DFT results

- Al2SiO5 in #62, in the unit cell of Ga2SiO5: DFT-LDA m_e* 0.39 m_e
- Pb2Si3C2Ge3 in #160: PET-OMat-S (machine-learned potential) average volume per atom 20.3 Å³ per atom
- Co2ZnGe in #225: DFT (PBE) (remark: doubtful) DOS within ~0.2 eV of E_F 0.645 states/eV per atom
- Sc2YLaO6 in #164, under biaxial strain of -1.5% in the (0001) plane: r2SCAN meta-GGA ε_⊥ (normal to the (0001) plane) 1.523 %
- Au2MnSn in Fm-3m: SevenNet-0 (machine-learned potential) formation energy from the elements -0.02 eV atom⁻¹
- low quartz (silica), under biaxial strain of -1% in the (0001) plane: PBE+D3(BJ) theoretical energy band gap 5.92 eV; vs experimental value: unstrained SiO2 (hexagonal, P3121): band gap 8.9 eV (direct)
- molybdenum ditelluride (MoTe2), freestanding sheet, uniaxial ΔL/L_0 = +1.6% along the in-plane direction orthogonal to a shortest lattice vector: DFT (PBEsol) VBM depth below vacuum 4.96 eV
- Mn2Bi2O3Se2 in #139: DFT (PBE) (remark: not the ground state) DOS within ~0.2 eV of E_F 0.333 states/eV per atom, spin polarisation near the Fermi level -3.06 %, highest spin magnetic moment among all atomic sites 3.476 μB
- HfSeTe in #187, in the unit cell of MoSeTe: r²SCAN+rVV10 theoretical energy band gap 0.00 eV
- tetragonal bilayer strontium ruthenate, under uniaxial strain of -0.75% in the [110] direction: DFT (PBE) magnetic moment 0.33 μ_B/atom
- CaZrGe2Si2 in Imm2: PET-OMAD-S (machine-learned potential) formation energy from the elements -0.37 eV atom⁻¹
- AlBaSiH in #156: rVV10 elastic tensor component C33 66.98 GPa, elastic tensor component C44 39.34 GPa, isotropic Poisson ratio (VRH) 0.196, longitudinal wave velocity of the polycrystalline aggregate 5.175 km/s, transverse sound velocity v_t of the polycrystalline aggregate 3.183 km/s, θ_D from elastic constants 376.6 K